Calculated properties

crystal  case  theory  remark  (+1/0) charge transition level above the a-Al$_2$O$_3$ VBM [eV]
O-vacancy defect near the interface of an amorphous Al$_2$O$_3$ film on amorphous SiO$_2$  0.5 Å from interface 2 in a-Al$_2$O$_3$, coordinated by 3 Al  TASK  one site in one model; a metastable level in HSE06; includes a wider rearrangement of the stack; not converged with the cell's size; the same calculation in HSE06 missed its lab check  2.41